First-principles data

thermal ALD of Mo on Mo(110) using bis(ethylbenzene)molybdenum followed by (CH3)3CNH2 (doses: 10 Pa for 2 s then 100 Pa for 10 s, with 5 s purges, PhEt: ethylbenzene) was studied in a mean-field microkinetic model on r2SCAN+rVV10//rev-vdW-DF2 (worse than guessing on published processes) (remark: this model missed its lab check; the model has no sink for the precursor's carbon, so any that stays limits growth; no growth of Mo, with solid MoC favoured; that may be false, as this functional puts deposition too far uphill), where its net growth per cycle (GPC) of Mo at 100 °C equals 0.00 atoms/nm².